Calculated properties

| crystal | space group | theory | result | observed |
|---|---|---|---|---|
| cubic La₁₂Ni₆Pb | Im3̄ | r²SCAN | ρ 6.85 g/cm³; energy relative to the most stable decomposition products -9 meV atom⁻¹; cohesive energy of the solid 4.41 eV/atom; density of states at the Fermi level 1.11 per eV per atom | - |
| orthorhombic YInTe₃ | Cmc2₁ | r2SCAN+rVV10 | ρ 5.41 g/cm³; energy relative to the most stable decomposition products 25 meV atom⁻¹; cohesive energy of the solid 3.93 eV/atom | - |
| triclinic Ag₁₈Bi₅WSe₁₈ | P1 | r2SCAN+rVV10 | ρ 7.73 g/cm³; cohesive energy of the solid 3.16 eV/atom | - |
| orthorhombic Mo₂Cr | Cmcm | r²SCAN | ρ 9.32 g/cm³; energy relative to the most stable decomposition products 143 meV atom⁻¹; cohesive energy of the solid 4.77 eV/atom; density of states at the Fermi level 0.39 per eV per atom | - |
| tetragonal Cu₃Au₄Al | I4/mmm | r²SCAN | ρ 14.09 g/cm³; energy relative to the most stable decomposition products -1 meV atom⁻¹; cohesive energy of the solid 3.78 eV/atom; density of states at the Fermi level 0.28 per eV per atom | - |
| Ca5(BO3)3F | Cm | r²SCAN | ρ 2.91 g/cm³; energy relative to the most stable decomposition products 4 meV atom⁻¹; cohesive energy of the solid 6.31 eV/atom | - |
| tetragonal Fe₃Ni₁₂Rh | P4/mmm | r²SCAN | ρ 9.17 g/cm³; energy relative to the most stable decomposition products 15 meV atom⁻¹; cohesive energy of the solid 4.79 eV/atom; density of states at the Fermi level 0.81 per eV per atom | - |
| orthorhombic VCoAl | Cmcm | r²SCAN | ρ 6.28 g/cm³; energy relative to the most stable decomposition products 49 meV atom⁻¹; cohesive energy of the solid 4.69 eV/atom; density of states at the Fermi level 0.44 per eV per atom | - |
| orthorhombic NbRuP | Pnma | r²SCAN | ρ 8.84 g/cm³; energy relative to the most stable decomposition products -153 meV atom⁻¹; cohesive energy of the solid 6.30 eV/atom; density of states at the Fermi level 0.22 per eV per atom | - |
| NbGe2 | P6222 | r²SCAN | ρ 8.15 g/cm³; energy relative to the most stable decomposition products -33 meV atom⁻¹; cohesive energy of the solid 5.06 eV/atom; density of states at the Fermi level 0.47 per eV per atom | density 8.295 g/cm³ (CrSi2 type, X-ray density) |
| tetragonal FeSn₂ | I4/mcm | PBEsol | ρ 8.95 g/cm³; energy relative to the most stable decomposition products -26 meV atom⁻¹; density of states at the Fermi level 0.28 per eV per atom | - |
| cubic Sn₆GeO₈ | F4̄3m | r2SCAN+rVV10 | ρ 5.32 g/cm³; energy relative to the most stable decomposition products 74 meV atom⁻¹; cohesive energy of the solid 4.66 eV/atom | - |
| orthorhombic Ta₂Nb₃ | Fmmm | r²SCAN | ρ 11.79 g/cm³; energy relative to the most stable decomposition products 3 meV atom⁻¹; cohesive energy of the solid 7.04 eV/atom; density of states at the Fermi level 1.34 per eV per atom | - |
| cubic Lu₂CdSe₄ | Fd3̄m | r²SCAN | ρ 6.70 g/cm³; energy relative to the most stable decomposition products -6 meV atom⁻¹; cohesive energy of the solid 4.56 eV/atom | density 6.76 g/cm³ (spinel, X-ray density) |
| MoGe2 | P6222 | r²SCAN | ρ 8.87 g/cm³; energy relative to the most stable decomposition products 94 meV atom⁻¹; cohesive energy of the solid 4.50 eV/atom; density of states at the Fermi level 0.07 per eV per atom | MoGe2 (β, MoSi2 type, I4/mmm): density 8.91 g/cm³ (X-ray) |
| Na12Co4(CO3)4(PO4)3(SO4) | Cm | r2SCAN+U | ρ 3.10 g/cm³; energy relative to the most stable decomposition products 38 meV atom⁻¹ | - |